Computed values

BHN(C(CH3)(NCH3))(CH3) on Ru(10-15); RPBE//rev-vdW-DF2 (remark: the same calculation in rev-vdW-DF2 missed its lab check; a bond is so stretched that an adsorbate may be little more than its pieces); ΔE_form (ref. BH3(g), NH3(g), CH4(g), H2(g)): 2.27 eV